DFT results

ZnSc₂O₄ spinel, interstitial hydrogen atom (Hᵢ) by derived from HSE06, and from the study of a defect (r2SCAN, against HSE06's band edges) -> formation energy of H⁺ with the Fermi level at the H donor level 2.40 eV
La₂O₂(O₂) (C2/m, monoclinic), interstitial hydrogen atom (Hᵢ) by derived from HSE06, and from the study of a defect (r2SCAN, against HSE06's band edges) -> formation energy of H⁺ with the Fermi level at the H donor level 0.32 eV